An O atom (of a hydroxyl; neighbours Zn at 2.03 Å (which has 4 O), Zn at 2.11 Å (3 O), Zn at 2.16 Å (4 O); H at 0.969 Å; 0.97 Å from the defect) at interstitial H (charge -1; as a hydroxyl; nearest metals Zn at 2.4 Å, Zn at 2.4 Å, Zn at 2.7 Å, Zn at 2.8 Å and Zn at 2.9 Å) in non-crystalline In-Zn oxide of metal composition In:Zn = 1:3 was studied in DFT-r2SCAN (remark: such values missed their lab check; a learned potential made the glass; it may ionize in a larger cell; metals trap two of the electrons, and in HSE06 such forms are almost never as stable as charge +1; includes a lasting rearrangement of the glass), where its quadrupole coupling C_Q of ¹⁷O equals -6.89 MHz and its field-gradient asymmetry η equals 0.55.
bond cleavage in CH₃CH₂OH* yielding CH₂CH₂OH* and H* on the (111) facet of Rh after preadsorption of 1.9 C5H4Et per nm² (1.57 nm² surface supercell) was studied in rev-vdW-DF2 (remark: this method missed its lab check on clean surfaces' barriers; any barrier to entering the layer is left out), where its energy of the transition state relative to the gas-phase reactant equals 0.17 eV.
Within DFT-HSE06, the Ba–Ta complex (Ba_Hf–Ta_Hf) in m-HfO₂ (net spin moment: 1 μB for charge 0, 0 μB for charge -1, metastable defect configuration for charge -1) (remark: one charge is never the lowest (negative U)) is found to have a mass-weighted displacement ΔQ between the charge states (0/-1) of 4.81 amu^½ Å and a largest displacement of an atom between the charge states (0/-1) of 0.29 Å.
Within r2SCAN+rVV10, the etch step (*C)2(*CH)CH + HF(g) + HF(g) → (*C)2(*CH)CF + HF(g) + H2(g) (HF replacing H, with a second HF as the proton's relay) on H-terminated diamond(100)-(2×1), one H per dimer atom (1.01 nm² supercell) (remark: the saddle may be that of another motion; so low a frequency is only rough) is found to have a lower bound on the transition state's imaginary frequency of 163 cm-1.
Within LAK on r2SCAN geometries, a Zn atom (bonded to 3 O at 1.87 to 1.97 Å) in non-crystalline In-Zn oxide of metal composition In:Zn = 2:1 (melt-quench model no. 6, without defects) (remark: such values missed their lab check; a learned potential made the glass) is found to have a quadrupole coupling C_Q of ⁶⁷Zn of 50.4 MHz.
zb-AlN:Ga,Gd with Ga on 4.17% and Gd on 4.17% of cation sites (zero external stress, random alloy modelled by one Al₄₄Ga₂Gd₂N₄₈ SQS) was studied in DFT-r2SCAN (remark: not checked against measurements), where its energy relative to the wurtzite phase equals 49.5 meV per formula unit.
Within r2SCAN+rVV10, the reaction Hf* + 4 F* + H(Me2amd)(g) → Hf vacancy + HfF3(Me2amd)(g) + HF(g) (Me2amd = N,N'-dimethylacetamidinate) at a top Hf atom (originally bonded to 6 F) on (-111) HfF₄ (surface unit cell of 1.78 nm²) (remark: this method missed its lab check on which materials etch) is found to have an overall reaction energy per atom removed of 3.15 eV.
A surface F atom (bonded to Zn, and to Ga of the adsorbate; 0.3 Å below the adsorbate-free surface's top heavy atom) beside reacted GaMe3 (split into C2H6Ga (on F and O) and CH3 (on Zn)) on fluorinated ZnO(10-10) (wurtzite) with F at 11.9 per nm² (at a coverage of 0.75/nm²) was studied in HSE06 ΔSCF on r2SCAN+rVV10 geometries (remark: its lab check passed, but had no case like this; the surface is metastable, as it has a lower form; other products may be lower), where its core-level F 1s binding energy (from the vacuum level of the adsorbate-free surface, calibrated to one measured line) equals 691.31 eV.
Within harmonic transition-state theory on RPBE//rev-vdW-DF2, SiH₃N(CH₃)₂(ads) → N(CH₃)₂(ads) + SiH₃(ads) on TaSi₂(10-12) (Si termination, Cl precoverage 7.9 nm⁻²) (1.53 nm² surface supercell) (remark: the surface itself rearranges; the layer rearranges into a higher form than its reference, and a lower one may exist; an adsorbed state may be short-lived; it may split as it lands; the layer has a lower arrangement that the search missed; may include a further rebuilding of the surface; may be too fast, as any rise to the separated fragments isn't counted; the reactant is unbound in this method, so this means little) is found to have a log10 of the forward rate constant in s⁻¹ (200 °C) of 6.9, a log10 of the forward rate constant in s⁻¹ (300 °C) of 8.1 and a log10 of the forward rate constant in s⁻¹ (400 °C) of 8.9.
Within transition-state theory on r2SCAN+rVV10, the reaction Si-C + HBr → Si-Br + H-C of one molecule with one Si-C bond in amorphous SiOCN with 11% H (modelled as Si40O40N18C10H14) (at one 1.84 Å bond picked as typical, with the attacked Si bonded to 1 O and 3 C, and the leaving C to 2 H and 2 Si at angles of 105°, 109° and 114° to the bond) (remark: not checked against measurements; the glass is a bond-switching model; may be several orders of magnitude too high; the highest of 2 saddles; a higher saddle may lie on the way; no tunnelling or back reaction) is found to have a log10 of the rate constant in s⁻¹ (once the molecule is beside the bond, 25 °C) of -40.5 and a log10 of the rate per bond in s⁻¹ (in equilibrium with the gas at 1 bar, 25 °C) of -40.5.
Within DFT-r2SCAN, an O atom (bonded to 2 Ga and 1 Zn; 3.00 Å from the defect) at interstitial H (charge -1; as a hydroxyl; nearest metals Zn at 2.3 Å, Zn at 2.5 Å, Zn at 2.5 Å, Zn at 2.6 Å and Zn at 2.9 Å) in amorphous In-Ga-Zn oxide (In:Ga:Zn = 1:1:4) (remark: not checked against measurements; a learned potential made the glass; metals trap two of the electrons, and in HSE06 such forms are almost never as stable as charge +1; includes a lasting rearrangement of the glass; without the cell's charged background, about 0.2 eV higher per unit of positive charge; with the core hole its sign may differ) is found to have an initial-state O 1s binding-energy shift (relative to its element's mean in the defect-free film) of 0.15 eV and an initial-state O 1s binding-energy shift (relative to the same atom without the defect) of -0.23 eV.
Within r2SCAN+rVV10, the reaction O-Ti(C5Me5)(OMe)2* + H2O → O-Ti(C5Me5)(OH)(OMe)* + MeOH (co-reactant's ligand exchange; following O-H* + Ti(C5Me5)(OMe)3 → O-Ti(C5Me5)(OMe)2* + MeOH; the grafted Ti is bonded to one O of the surface) on hydroxylated anatase TiO2(001), with 4.7 terminal OH per nm² (1.28 nm² cell) (remark: not checked against measurements) is found to have an adsorption energy before reaction (negative if bound) of -0.90 eV, a reaction energy (from the separated reactants to the separated products) of 0.01 eV, a reaction energy (from the separated reactants to the adsorbed products, before desorption) of -0.28 eV and a desorption energy of the gaseous product of 0.29 eV.
Within rev-vdW-DF2//r2SCAN+rVV10, the reaction SiH2Cl* → SiH2* + Cl* (decomposition of an adsorbed fragment; the group's Cl moves to a surface Ge atom that is three or more bonds from its site, and its Si atom bonds to a surface Ge atom that is two bonds from its site) at the two atoms of one dimer (Ge-SiH2Cl and Ge-Cl) on otherwise clean Ge(001)-2×1, strained by +1.5% in its plane (2.64 nm² cell) (remark: not checked against measurements) is found to have a reaction energy (to the product, at the best site found) of 0.13 eV.
Within DFT (LDA), polar orthorhombic (Pca21) HfO2 with Ba on 6.25% of the cation sites and W on 6.25% of the cation sites (stress-free, one quasi-random Hf28Ba2W2O64 cell, lowest unconstrained path found for polarization reversal in 32 formula units) (remark: not checked against measurements; the path passes a structure below both polar states; the saddle is unconfirmed) is found to have a switching barrier of 13.3 meV per formula unit.
An ordered monolayer of the phosphonic acid C8H19O3P (R-PO(OH)2 → RPO3H* + H*, R = octyl, H* on a surface anion) on bare RuO2(110) (5.1 molecules per nm², 2 per cell) was studied in optB88-vdW on rev-vdW-DF2 geometries (remark: not checked against measurements; r2SCAN+rVV10's magnetism here may be an artefact; noisy by about 0.05 eV), where its work function of the uncoated surface equals 5.75 eV.
Within DFT-PBEsol, the band of the N-H stretch of weakly hydrogen-bonded NH bonded to two Si (3 modes per cell) at the reacting site before the step N-H* + HfCl4 → N-HfCl3* + HCl on β-Si₃N₄(0001) with 6.0 NH₂/nm² and 6.0 NH/nm² (1.5 nm² supercell) is found to have a mean length of the stretching bonds of 1.040 Å.